Calculated properties

C17H22B10 (P-1, #2), P = 2 GPa; PBE0; calculated smallest valence-to-conduction band gap at the same k-point 3.420 eV
Br5ClGeRb2 (I4mm, #107), (001) biaxial strain, ε = +1.6%; r²SCAN; calculated smallest valence-to-conduction band gap at the same k-point 1.260 eV
CaGa2GeO6 (R-3, #148); HSE; calculated smallest valence-to-conduction band gap at the same k-point 5.669 eV; directionally averaged hole effective mass (harmonic mean) 1.414 m_0
HfO6Si2 (C222, #21), fixed GeSi2O6 cell; PBE0@PBE; calculated smallest valence-to-conduction band gap at the same k-point 7.367 eV
CAl4Cl6O (R3m), at 2 GPa; LDA; calculated smallest valence-to-conduction band gap at the same k-point 2.274 eV
ordered MgSe0.125Te0.875 (Fmm2, #42), (100) plane strained biaxially by +1.5%, remaining dimensions unchanged; TASK; calculated smallest valence-to-conduction band gap at the same k-point 4.237 eV
Ga2AlB2N5 (R3m), at 6 GPa; HSE; calculated smallest valence-to-conduction band gap at the same k-point 4.802 eV
zinc(II) oxide, (10-10) plane strained biaxially by +2.4%, remaining dimensions unchanged; GGA-PBEsol; calculated smallest valence-to-conduction band gap at the same k-point 0.610 eV [measured: unstrained ZnO (adamantine, P63mc): band gap 3.3 eV (300 K)]